Calculated properties

crystal	space group	system	method	result
LaO8Ta2Y	C2	-	GGA-PBEsol	lattice constant a 7.056 Å; lattice constant b 11.13 Å; lattice constant c 5.085 Å
AgSnSe2	R-3m	-	GGA-PBE	lattice constant a 4.068 Å; lattice constant c 19.75 Å
Ti4Al2BC	P-3m1	O substituting for C, 1 in 4	GGA-PBEsol	lattice constant a 3.070 Å; lattice constant c 13.72 Å; mean distance from the doped site to its 6 nearest neighbours 2.109 Å; change in volume per atom -0.932 %
As3Ga2In3P2	R3m	-	GGA-PBEsol	lattice constant a 4.123 Å; lattice constant c 50.72 Å
LaLuO6Y2	Pm	Hf_{Y} defect (7-fold site), 1 in 6	GGA-PBEsol	lattice constant a 5.778 Å; lattice constant b 3.583 Å; lattice constant c 6.576 Å; mean distance from the doped site to its 7 nearest neighbours 2.187 Å; change in volume per atom -1.010 %
SnSi5N8	R-3m	-	r2SCAN meta-GGA	lattice constant a 5.606 Å; lattice constant c 14.00 Å
CaPd5Se	P4/mmm	-	GGA-PBEsol	lattice constant a 4.047 Å; lattice constant c 7.089 Å
Mg4Ag3Au	Im-3m	-	r2SCAN meta-GGA	lattice constant a 6.584 Å